Calculated properties

Ca7Sn2GeN2 (Cmmm, #65)
functional: r2SCAN
principal EFG component Vzz at the Sn site: -26.7 ×10²¹ V/m²
ηQ(Sn): 0.37
principal EFG component Vzz at the Ge site: -1.52 ×10²¹ V/m²
ηQ(Ge): 0.80
Ge quadrupolar coupling constant CQ (absolute value): 7.18 MHz
frequency of the uppermost Ge NQR line: 1.13 MHz

Heusler LiAg2Sn
functional: r2SCAN
volume-normalized absorption cross section of a small nanosphere in water (400–700 nm): 18 μm²/μm³
volume-normalized absorption cross section of a small nanosphere in water (700–1350 nm): 7.6 μm²/μm³